Calculated properties

With r2SCAN+rVV10, we obtain for 1L-PtSeTe/1L-Mo0.5W0.5S2 an areal binding energy of 15.97 meV/Å^2, an interface spacing of 3.617 angstrom and an interfacial dipole of -0.105 eV. Calculations on amorphous Ti0.6Be0.4O1.37N0.15 on GaN with r2SCAN with hybrid band edges (remark: a learned potential made the glass; this method failed a lab check: barrier for electrons) yield a CBO (Ti0.6Be0.4O1.37N0.15 relative to GaN) of 0.596 eV. With r2SCAN+rVV10 with HSE06 band edges, we obtain for the P63/mmc BaAgSb(11-20)/Fdd2 Sr3P4(100) heterointerface a VBO (BaAgSb relative to Sr3P4) of 1.60 eV and a CBO (BaAgSb relative to Sr3P4) of 0.45 eV. With r2SCAN+rVV10, we obtain for R-3m NaHoS2(0001) on R-3m RbErO2(0001) a work of separation per unit area of 1.21 J/m2, a shortest interfacial contact distance of 2.33 angstrom and an interfacial dipole of 2.13 eV. With r2SCAN+rVV10, we obtain for Fm-3m Ir(111) on Pm-3m ZrRh3(111) a work of separation per unit area of 5.65 J/m2, a shortest interfacial contact distance of 2.71 angstrom and a Φ(Ir) − Φ(ZrRh3) of 1.06 eV. With r2SCAN+rVV10 with HSE06 band edges, we obtain for Cmcm Hf3AlN(001) on P4/nmm CaHI(001) (remark: this method failed a lab check: a barrier's change between two metals on one substrate) an n-type barrier height of 0.49 eV and a p-type barrier height of 3.43 eV. Calculations on the Mo3Si/SiGe(110) contact with r2SCAN with HSE06 band edges yield an n-type barrier height of 0.70 eV and a p-type barrier height of 0.34 eV. Calculations on the P-4m2 HgCdTe2(100) [zincblende (110)]/P-3m1 CaMg2Sb2(10-11) heterointerface with r2SCAN+rVV10 with HSE06 band edges yield a VBO (HgCdTe2 relative to CaMg2Sb2) of -0.76 eV and a CBO (HgCdTe2 relative to CaMg2Sb2) of -1.50 eV.